At the r2SCAN level, InGa4AlSb6 [P2] shows a length of lattice vector a of 6.210 Å, a b-axis lattice constant of 6.208 Å and a cell parameter along the c axis of 9.821 Å.